Simulation summary

With RPBE on r2SCAN geometries, we obtain for dissolved Sc in RuAl [Pm-3m] (rich limits set by the pure elements or spontaneous vacancies, ignoring other compounds) (remark: the same calculation in r2SCAN missed its lab check; this route is in doubt) an equilibrium E_a for Ru-vacancy-assisted diffusion from the ground-state site, Ru-rich of 4.78 eV, an activation energy for Al-vacancy-mediated diffusion at equilibrium under Ru-rich conditions, referenced to the most stable site of 5.16 eV, an activation energy for Ru-vacancy-mediated diffusion at equilibrium under Al-rich conditions, referenced to the most stable site of 2.27 eV and an equilibrium E_a for Al-vacancy-assisted diffusion from the ground-state site, Al-rich of 7.73 eV.